DFT results

Q: What does the study of a defect in HSE06 (with r2SCAN's lattice and size correction) give for nickel substituting for germanium in alpha-Ga₄GeO₈?
A: The defect's donor level by HSE06, below the conduction-band bottom is 3.74 eV, the defect's acceptor level by HSE06, above the valence-band top is 1.57 eV and the defect's deepest level by HSE06, from the nearer band edge is 1.57 eV.

Task: estimate the PET-MAD result for ZrTa₂C₃(10-12) (P-3m1).
Answer: adsorption energy of whole H2O by a learned potential, which relaxed the structures -0.76 eV

Q: What does r2SCAN+U give for SrBiFeTiO6 (P21)?
A: The volume is 12.3 Å³/atom.

Task: estimate the r²SCAN result for Zr3Ni5 (Cmcm).
Answer: density 7.98 g/cm³, energy above competing phases 33 meV/atom, cohesive energy 5.46 eV/atom and states at Fermi level 0.68 per eV per atom

Task: estimate the HSE result for GdY3Fe4O12 (Pm) (remark: the magnetic order is undecided).
Answer: largest atomic moment 6.86 μB, magnetisation 0.36 T and lead of parallel spins over the best other order -154 meV per magnetic atom

Task: estimate the r²SCAN result for a neutral nitrogen vacancy in TbNb₂N₄ (Cmcm) (remark: 4f moments left out).
Answer: change of the net moment by a vacancy 0.00 μB

Task: estimate the r²SCAN result for Cu₂GeSe₂S (Imm2).
Answer: volume 20.4 Å³/atom

Q: What does r²SCAN give for YZr₄N₆ (Cmcm)?
A: The shear modulus is 128 GPa and the Young's modulus is 320 GPa.

Task: estimate the r²SCAN result for Ca₂Bi (I4/mmm).
Answer: energy of the cheapest swap of two unlike atoms 3.56 eV

Q: What does r²SCAN give for 2,5,8-triazido-s-heptazine(0001) (P6₃/m)?
A: The surface energy is 0.05 J/m2.

Q: What does r²SCAN give for Hf7Mo(P2O7)8 (P1) (remark: the magnetic order is undecided)?
A: The magnetic moment is 0.03 μB/atom.

Q: What does r²SCAN give for Cs₂AgNbS₄ (Fddd)?
A: The density is 3.72 g/cm³, the energy above competing phases is -46 meV/atom and the cohesive energy is 4.04 eV/atom.

Q: What does r²SCAN give for Hf₁₀In₃Sb₃ (P-62m)?
A: The formation energy is -0.40 eV/atom.

Task: estimate the r²SCAN result for Cd₅ZnO₆(11-20) (P31m).
Answer: surface energy 0.92 J/m2

Q: What does r²SCAN give for MgFeIr (Cmcm)?
A: The density is 9.96 g/cm³, the energy above competing phases is 33 meV/atom, the cohesive energy is 4.75 eV/atom and the states at Fermi level is 0.56 per eV per atom.

Task: estimate the r²SCAN result for Sm₂(CN₂)₃ (R-3c).
Answer: volume 17.5 Å³/atom